{"compound": "MnRu5Al4", "space_group": "P4/mmm", "system": "neutral Mn-on-Al antisite (site 2 of 2), 40-atom cell, from the pure elements", "method": "PET-OMat-S (machine-learned potential)", "ΔEf [eV]": 0.9}
{"compound": "Co2PtPdGe2", "space_group": "P4mm", "system": "neutral Ge_Co, 24-atom host supercell, chemical potentials taken from the elemental phases", "method": "PET-OMat-S (machine-learned potential)", "ΔEf [eV]": 0.5}
{"compound": "Ca2LaFeO6", "space_group": "R-3", "system": "neutral Ca-on-La antisite, 40-atom cell, from the pure elements", "method": "optPBE-vdW", "remark": "not the ground state; doubtful: it includes the strain energy of another functional's geometry", "ΔEf [eV]": 2.5}
{"compound": "Ga4Cu7Au3", "space_group": "P-1", "system": "neutral Vac_Ga (next to 3 Au and 7 Cu), 28-atom host supercell, chemical potentials taken from the elemental phases", "method": "r²SCAN+rVV10", "remark": "doubtful: it includes the strain energy of another functional's geometry", "ΔEf [eV]": 1.2}
{"compound": "In4La3Ge", "space_group": "I4/mcm", "system": "neutral Vac_In, 32-atom host supercell, chemical potentials taken from the elemental phases", "method": "PET-OMAD-S (machine-learned potential)", "ΔEf [eV]": 0.5}
{"compound": "orthorhombic perovskite potassium niobate", "system": "neutral F_i, 30-atom host supercell, chemical potentials taken from the elemental phases", "method": "r2SCAN", "ΔEf [eV]": 0.6}
{"compound": "AuCaBa2", "space_group": "R3m", "system": "neutral O_i, 28-atom host supercell, chemical potentials taken from the elemental phases", "method": "r2SCAN", "ΔEf [eV]": -5.8}
{"compound": "GaBa6Sb2", "space_group": "P31m", "system": "neutral Vac_Sb, 27-atom host supercell, chemical potentials taken from the elemental phases", "method": "HSE06", "remark": "doubtful: it includes the strain energy of another functional's geometry", "ΔEf [eV]": 3.7}